crystal	symmetry	method	result	expt.
cubic AsO6ScSr2	No. 225	r²SCAN	mass per unit volume 5.45 g/cm³; energy above the convex hull of competing phases 28 meV/atom; crystal binding energy relative to isolated atoms 5.64 eV atom⁻¹	-
HfVO4	C2/m	r²SCAN	mass per unit volume 6.52 g/cm³; energy above the convex hull of competing phases 82 meV/atom; crystal binding energy relative to isolated atoms 6.87 eV atom⁻¹	-
Na6Nb5MoOF35	P1	optB86b-vdW	mass per unit volume 3.30 g/cm³; energy above the convex hull of competing phases 32 meV/atom	-
Cs2MgSnSe2S2	P-421m	r2SCAN+rVV10	mass per unit volume 4.24 g/cm³; crystal binding energy relative to isolated atoms 3.50 eV atom⁻¹	-
trigonal CuI	No. 164	r²SCAN	mass per unit volume 5.71 g/cm³; crystal binding energy relative to isolated atoms 2.78 eV atom⁻¹	CuI (F-43m): density 5.63 g/cm³ (298 K), cohesive energy 2.66 eV per atom (heats of formation)
defect pyrochlore O3TaTl	-	GGA-PBEsol	mass per unit volume 9.57 g/cm³; energy above the convex hull of competing phases -56 meV/atom	-
La5Se2S5	C2/m	r²SCAN	mass per unit volume 5.03 g/cm³; crystal binding energy relative to isolated atoms 5.72 eV atom⁻¹; density of states at the Fermi level 0.155 per eV per atom	-
tetragonal AlNi5P	No. 123	LDA	mass per unit volume 7.73 g/cm³; density of states at the Fermi level 0.15 per eV per atom	-